r2SCAN+U predicts that BiCoO3 (space group #62) has a hull distance of 102 meV per atom, a crystal density of 8.90 g/cm3 and a formation energy per atom including spin-orbit coupling of -1.112 eV/atom. r2SCAN meta-GGA predicts that Ni3Cu2Zn2 (space group #12) has a mean atoms-in-molecules (AIM) charge on Ni of -0.12 e, a mean atoms-in-molecules (AIM) charge on Cu of -0.04 e and a mean atoms-in-molecules (AIM) charge on Zn of 0.22 e. r2SCAN meta-GGA predicts that FeRu6P4 (space group P-6m2) has an E_f of -0.44 eV/atom. r2SCAN+rVV10 gives C10H11BrO3 (space group #9) a number of 2p electrons per carbon atom in filled states of 2.7, a VBM-referenced center of mass of the occupied C 2p partial DOS of -5.52 eV, a number of 1s electrons per hydrogen atom in filled states of 0.7, a VBM-referenced center of mass of the occupied H 1s partial DOS of -5.88 eV, a number of 2p electrons per oxygen atom in filled states of 4.2 and a VBM-referenced center of mass of the occupied O 2p partial DOS of -4.87 eV. r2SCAN+rVV10 gives Hg2GaCl (space group #11) an interband ε2 at 3 eV of 14 and an interband ε2 at 5 eV of 4.6. r2SCAN meta-GGA predicts that SrInGe (space group #12) has an interband ε2 at 0.5 eV of 13, an interband ε2 at 0.75 eV of 13, an interband ε2 at 1 eV of 13, an interband ε2 at 1.25 eV of 14, an interband ε2 at 1.5 eV of 17 and an interband ε2 at 2 eV of 27. r2SCAN meta-GGA gives V2GeN (space group P63/mmc) a V–N nearest-neighbor distance of 2.02 Å and a V–Ge nearest-neighbor distance of 2.65 Å. r2SCAN meta-GGA gives Sr2Cu4AuGe3 (space group P-4m2) an atomic volume of 18.7 Å³/atom.